First-principles data

[r2SCAN meta-GGA] Mo4TiS8Se2, neutral titanium-on-molybdenum antisite (TiMo) (site 2 of 4) in a sheet, 30-atom cell, from the pure elements: formation enthalpy = -0.86 eV
[rVV10] monoclinic WTa4Te10 (No. 8), neutral tellurium monovacancy (VTe) (site 10 of 10), 45-atom cell, from the pure elements: formation enthalpy = 2.18 eV
[DFT (PBEsol)] monoclinic Ti2SrO5 (No. 5), neutral titanium monovacancy (VTi) (site 1 of 3), 48-atom cell, from the pure elements: formation enthalpy = 11.93 eV
[HSE06 hybrid DFT] orthorhombic ordered VTa0.5Nb0.5O4 (No. 71), neutral tantalum-on-vanadium antisite (Ta_V), 36-atom cell, from the pure elements (remark: doubtful: it includes the strain energy of another functional's geometry): formation enthalpy = -0.22 eV
[r2SCAN+rVV10] V2NbMoTe8 (Pmm2), neutral V interstitial, 24-atom cell, from the pure elements (remark: doubtful): formation enthalpy = -0.23 eV
[DFT (PBEsol)] ordered SnTe0.25S1.75, neutral tin monovacancy (VSn) (next to 6 S) in a sheet, 36-atom cell, from the pure elements: formation enthalpy = 3.76 eV
[HSE06 hybrid DFT] tetragonal ordered In0.25Ga0.25Al0.5P (No. 115), neutral aluminum monovacancy (VAl) (site 2 of 3), 32-atom cell, from the pure elements (remark: doubtful: it includes the strain energy of another functional's geometry): formation enthalpy = 4.33 eV
[HSE06 hybrid DFT] rhombohedral ScYAsSe (No. 160), neutral arsenic monovacancy (VAs), 28-atom cell, from the pure elements (remark: doubtful: it includes the strain energy of another functional's geometry): formation enthalpy = 4.10 eV
[HSE06 hybrid DFT] orthorhombic CdBa2Sb2 (No. 36), neutral barium monovacancy (VBa) (7-fold site), 30-atom cell, from the pure elements (remark: doubtful: it includes the strain energy of another functional's geometry): formation enthalpy = 4.55 eV
[r2SCAN+SOC] orthorhombic MoScB2 (No. 38), neutral boron monovacancy (VB) (8-fold site), 28-atom cell, from the pure elements: formation enthalpy = 2.66 eV
[SOGGA] rhombohedral AlAg4Mg3 (No. 166), neutral magnesium-on-silver antisite (MgAg) (8-fold site), 32-atom cell, from the pure elements (remark: doubtful: it includes the strain energy of another functional's geometry): formation enthalpy = 0.62 eV
[r2SCAN+D4] trigonal ZnTe (zinc telluride) (No. 164), neutral hydrogen interstitial (H_i), 36-atom cell, Zn-rich (remark: doubtful): formation enthalpy = 1.88 eV
[r2SCAN meta-GGA] tetragonal CuPt5Mg2 (No. 139), neutral magnesium monovacancy (VMg), 32-atom cell, from the pure elements: formation enthalpy = 3.25 eV
[PET-OMat-S (machine-learned potential)] NaTi2O4 (Fd-3m), neutral Ti vacancy, 28-atom cell, from the pure elements: formation enthalpy = 2.88 eV
[r2SCAN+rVV10] triclinic FePO4 (ferric phosphate) (No. 2), neutral oxygen monovacancy (VO) (site 3 of 4), 36-atom cell, from the pure elements (remark: doubtful: it includes the strain energy of another functional's geometry): formation enthalpy = 4.56 eV
[HSE06 hybrid DFT] rhombohedral ordered Sn0.0625Ge0.5625Si0.375 (No. 160), neutral silicon monovacancy (VSi) (site 4 of 6), 48-atom cell, from the pure elements (remark: doubtful: it includes the strain energy of another functional's geometry): formation enthalpy = 1.72 eV